Calculated properties

Crystal & Symmetry & System & Functional & Remark & Largest atomic spin magnetic moment [μ_B] \\
\hline
Sn2Nb2O7 & C2/m & Ga substituting for Sn, 25% Ga & hybrid DFT (HSE06) & doubtful: differences from other cells or methods may come from unequal k-meshes, smearings or other settings & 0.215 \\